CoSi2(110) (Fm-3m)/CdS(110) (F-43m) interface
functional: r2SCAN+rVV10
shortest nearest-neighbor distance across the interface: 2.30 Å
interfacial dipole: 0.143 eV

Pm-3m ZrIr3(100) on Pnma BaCO3(101)
functional: r2SCAN+rVV10
remark: this method failed a lab check: work of separation
work of separation per unit area: 1.23 J/m^2